{"compound": "ZrNbVN3", "space_group": "#44", "system": "-0.8% (001) biaxial strain", "method": "MACE-MPA-0 (machine-learned potential)", "energy relative to the unstrained cell [meV/atom]": 1.584, "mean in-plane stress, positive in tension [GPa]": -2.974}
{"compound": "PbSn2S3", "space_group": "P-3m1", "system": "-2.25% uniaxial strain along [1-100], other dimensions held", "method": "DFT-r2SCAN", "energy relative to the unstrained cell [meV/atom]": 4.197, "uniaxial stress, positive in tension [GPa]": -2.344}
{"compound": "Ga4Al2PSb5", "space_group": "#156", "system": "+1.5% uniaxial strain parallel to [1-100]", "method": "vdW-DF2", "energy relative to the unstrained cell [meV/atom]": 1.397, "uniaxial stress, positive in tension [GPa]": 0.987}
{"compound": "TlMnF3", "space_group": "Pm-3m", "system": "-1% uniaxial strain along [001]", "method": "MACE-MPA-0 (machine-learned potential)", "energy relative to the unstrained cell [meV/atom]": 0.362, "uniaxial stress, positive in tension [GPa]": -0.722}